Calculated properties

## TaWSi4 (C2/m), +3% uniaxial strain along [100]
SevenNet-l3i5 (machine-learned potential) results
energy difference ΔE with respect to the unstrained lattice: 10.24 meV per atom
uniaxial stress (tension positive): 7.459 GPa

## NbAlN2 (P-3m1, trigonal), +1.2% biaxial strain in the (0001) plane
DFT (r2SCAN) results
remark: without LO-TO splitting
ω_max(Γ): 701 1/cm

## Yb3SnO (Pm-3m, cubic)
r2SCAN+rVV10 results
bulk modulus B0: 73 GPa

## ZrSe2, freestanding sheet, +3% uniaxial strain in its plane, at right angles to a shortest lattice vector
DFT (PBEsol) results
energy difference ΔE with respect to the unstrained lattice: 7.162 meV per atom
σ2D (uniaxial, tensile positive): 1.877 N/m

## CdZnO2 (R3m, rhombohedral)
PET-MAD-S 1.6 (machine-learned potential) results
average volume per atom: 13.9 Å3/atom

## LiBiBr4, freestanding sheet
DFT-LDA results
average electron effective mass: 0.38 mₑ

## VSSe, freestanding sheet
HSE03 results
largest on-site spin moment: 1.219 μ_B

## LaYAl2O6 (Imm2, orthorhombic), +0.5% biaxial strain in the (001) plane
DFT (PBE) results
unit-cell parameter a: 5.367 Å
b lattice parameter: 7.590 Å
lattice parameter c: 5.344 Å
crystallographic density Dx: 5.763 g/cm^3
mean distance to the closest neighbouring atom: 2.002 Å
shortest bond length from O to its first coordination sphere: 1.915 Å

## Pb5Si3 (P3m1, trigonal), at 2 GPa
CHGNet 0.3.0 (machine-learned potential) results
average volume per atom: 27.5 Å3/atom

## Hf3NbC4 (Pm-3m, cubic)
PET-OMat-S (machine-learned potential) results
ΔHf: -0.90 eV per atom

## MgZn3O4 (Amm2), -3% uniaxial strain along [010]
DFT (PBE) results
unit-cell parameter a: 3.336 Å
b lattice parameter: 7.690 Å
lattice parameter c: 7.941 Å
crystallographic density Dx: 4.636 g/cm^3
mean distance to the closest neighbouring atom: 1.965 Å
shortest bond length from Zn to its first coordination sphere: 1.964 Å

## AuCuSn2 (P-31m), +2.4% uniaxial strain along [1-100], other dimensions held
PET-OMat-S (machine-learned potential) results
energy difference ΔE with respect to the unstrained lattice: 4.060 meV per atom
uniaxial stress (tension positive): 2.447 GPa